{"formula": "missing O atom near the interface of a GeO2 film on Ge(001)", "case": "5.1 Å into the amorphous GeO2 from interface 2, total charge 0, reaction: Ge-Ge + a free H atom → Ge• + H-Ge, or a bridge of H", "xc": "r2SCAN+rVV10", "remark": "one path at one site in one model; a doubtful saddle; may include a change elsewhere in the stack; no saddle lies above both ends; not checked against measurements", "energy of the transition state relative to the neutral site alone and a free H atom [eV]": -0.20}
{"formula": "regular Si-N bond near the interface of Si3N4 on the polar faces of Al0.25Ga0.75N", "case": "1.1 Å into the amorphous Si3N4 from interface 2, the N face, (000-1), of Al0.25Ga0.75N against Si3N4, total charge 0, reaction: among the atoms of Si-N + a free H atom, a step that forms N-H", "xc": "LC-ωPBE", "remark": "one path at one site in one model; a more direct path may be much lower; an end point may not be fully relaxed; more than one step, with one saddle converged; not checked against measurements", "energy of the transition state relative to the neutral site alone and a free H atom [eV]": -0.10}